Computed values

Crystal & Space group & Theory & Elastic shear modulus [GPa] & Elastic modulus (E) [GPa] & Poisson coefficient & ρ [g/cm3] & Hydrostatic bulk modulus [GPa] & Universal elastic anisotropy (A$_{U}$) \\
\hline
Co$_{5}$SiB$_{2}$ & I4/mcm & r²SCAN & 102 & 270 & 0.32 & 7.74 & 245 & 0.56 \\
HfFeGe & P$\bar{6}$2m & r²SCAN & 84.8 & 213 & 0.26 & 10.9 & 145 & 0.73 \\